Calculated properties

(Ga, V) co-doped monoclinic ZrO2 (P21/c) with 3.12% Ga and 3.12% V on the cation sites (cell and ions relaxed to zero stress, single Zr30GaVO64 SQS cell) was studied in GGA-PBEsol, where its orientationally averaged static dielectric constant, clamped cell equals 21.8, its smallest principal value of εr^S (static) equals 17.8, its median principal value of the static relative permittivity tensor, constant strain equals 22.7 and its largest principal static dielectric constant at fixed strain equals 24.9.
Within transition-state theory on RPBE with r2SCAN+rVV10's prefactor, an individual Ni adatom at the Cu(111) B-step with triangular microfacets (remark: the same calculation in r2SCAN+rVV10 missed its lab check on barriers; the prefactor is assumed, and may be tenfold off; only a scale, as the barrier is under 3 kT) is found to have a step-down rate per path via exchange with a step-edge atom at 250 °C of 2.4e+11 s⁻¹ and a step-down rate per path via exchange with a step-edge atom at 400 °C of 3.9e+11 s⁻¹.
Within r²SCAN, a Ga atom (neighbours O at 1.81, 1.86, 1.92 and 1.97 Å; nearest metal Ga at 2.85 Å; 3.72 Å from the defect) at an O vacancy (charge +2; the missing O was bonded to 2 In and 1 Ga; nearest metals Ga at 2.0 Å, In at 2.3 Å, In at 2.5 Å, Ga at 2.7 Å and In at 3.0 Å) in amorphous In-Ga-O with In:Ga = 2:1 (remark: not checked against measurements; a learned potential made the glass; without the cell's charged background, about 0.2 eV higher per unit of positive charge; with the core hole its sign may differ) is found to have an initial-state Ga 1s core-level binding energy shift relative to the Ga average in the defect-free film of 0.41 eV and a Ga 1s BE shift (initial state only, same atom, defective minus pristine) of 0.59 eV.
Within r2SCAN+rVV10, TiO2-terminated tetragonal SrTiO3(001), initially bare, with 0.8 O per nm² each replaced by 2 F (A = 1.21 nm² per surface cell) is found to have a mean Bader charge of added F bonded to 2 Sr and 2 Ti of -0.82 e, a mean Sr–F bond length for added F bonded to 2 Sr and 2 Ti of 2.589 Å and an average F–Ti bond distance of added F atoms bonded to 2 Sr and 2 Ti of 2.140 Å.
gaseous HfCpCl2 (name: dichloro(cyclopentadienyl)hafnium) was studied in G0W0@ωB97X-D3(BJ)//ωB97X-D3(BJ) (remark: not checked against measurements), where its binding energy of the occupied level numbered 1 from the HOMO, degenerate sets counted once equals 6.8 eV, its binding energy of the occupied level numbered 2 from the HOMO, degenerate sets counted once equals 9.7 eV, its binding energy of the occupied level numbered 3 from the HOMO, degenerate sets counted once equals 10.0 eV, its binding energy of the occupied level numbered 4 from the HOMO, degenerate sets counted once equals 11.6 eV, its binding energy of the occupied level numbered 5 from the HOMO, degenerate sets counted once equals 11.9 eV and its binding energy of the occupied level numbered 6 from the HOMO, degenerate sets counted once equals 12.5 eV.
Within LAK + Landauer transport, the Zn-containing Σ7 (0001) CSL twist boundary in hcp Ru (occupying Ru lattice sites, 0.75 solutes per nm²) (remark: the same calculation in r2SCAN missed its lab check on pure metals' clean boundaries; may not be converged) is found to have a solute-induced increase in specific grain boundary resistance of 0.048 fΩ m², a specific resistance of 0.681 fΩ m², a mean electron reflection probability of 53.5 % and an area-normalized Landauer conductance of 0.7865 ×10¹⁵ S/m².
a 2-atom W cluster on Mo(110), with half a layer of O in threefold hollows (2×1) (lowest form found, including any reaction with the surface) was studied in RPBE (remark: the same calculation in r2SCAN+rVV10 missed its lab check; it reacts with the surface, and a lower structure may well be missing), where its binding energy per atom relative to isolated adatoms (positive = bound) equals 1.09 eV, its formation energy per atom with respect to bulk metal equals 1.13 eV and its Eb/n relative to isolated gas-phase atoms (positive = bound) equals 6.53 eV.
Within rev-vdW-DF2, the reaction Ru(acac)2(CO)2* → Ru(acac)2(CO)* + CO* on Al-terminated RuAl(100) precovered with 14.9 Al per nm² (1.61 nm² cell, acac: acetylacetonate) (remark: the layer is metastable) is found to have a ruthenium-carbon distance in the activated complex (bond being broken) of 3.04 Å, a ν‡ (magnitude of the imaginary frequency, fixed slab) of 101 cm^-1, a net atomic Bader charges summed over the adsorbate in the transition state of -3.08 e and a ZPE correction to Ea,fwd of -0.02 eV.
Within B3LYP-D4/C-PCM, the second transition state in the aqueous cleavage of the Si-Si bond of SiF3-Si(SiH3)2GeH3 (a cluster model of SiGe) by water (3 further explicit waters, in pure water, associative path; at this point: Si-Si breaks and 2 H transfers) is found to have a Si–Si_LG distance (LG: leaving group) of 3.249 Å and an unsigned wavenumber of the imaginary mode of 111 cm^-1.
Within LDA on r2SCAN+rVV10 geometries, a polar Pca2_1 Hf0.5Zr0.5O2(001) slab between the Ti faces of two TiN(111) electrodes shorted together (8 cation planes thick, ordered alloy, rock-salt TiN strained to fit the film, abrupt single-domain model, polarization counted from cubic fluorite, with Nb in place of the metal of the electrode's first plane at its top interface, at the bottom electrode) (remark: the same calculation in r2SCAN+rVV10 missed its lab check; includes any change in the interface's bonding) is found to have an n-type Schottky barrier for P away from the electrode relative to P toward it of 0.48 eV.
interstitial H near the interface of SiO2 on relaxed Si0.25Ge0.75(001) (8.6 Å into the Si0.25Ge0.75 from interface 1, bonded to 1 Ge + 1 Si at charge +1, bonded to 1 Si at charge -1) was studied in TASK (remark: one site in one model; a metastable level in HSE06; the same calculation in HSE06 missed its lab check), where its thermodynamic charge transition level ε(+1/0) referenced to the Si0.25Ge0.75 valence band maximum equals 0.46 eV and its thermodynamic charge transition level ε(0/-1) referenced to the Si0.25Ge0.75 valence band maximum equals 0.06 eV.
Interstitial Mo (Mo_i) diffusion in GaN (path: the lowest for long-range travel within one plane, charge +2) was studied in HSE (remark: a rival form or path lies close; a loosely converged saddle; not checked against measurements), where its migration volume (positive if pressure raises the barrier) equals 5.1 Å3.